Calculated properties

Sr₃PbBr₈ (space group C222) | r2SCAN+rVV10 | density of states effective mass for electrons: 3.3 m0 | effective density of states at the conduction band edge at 300 K: 1.5e+20 cm^-3 | ΔE to next CB: 0.22 eV | effective mass (holes): 2.2 m0 | density-of-states mass md* for holes: 4.0 m0 | hole effective density of states (Nv) at 300 K: 2e+20 cm^-3
BiGaO₃ (space group P2₁/c) | r2SCAN | density of states effective mass for electrons: 1.6 m0 | effective density of states at the conduction band edge at 300 K: 5.3e+19 cm^-3 | ΔE to next CB: 0.55 eV | effective mass (holes): 2.9 m0 | density-of-states mass md* for holes: 6.2 m0 | hole effective density of states (Nv) at 300 K: 3.9e+20 cm^-3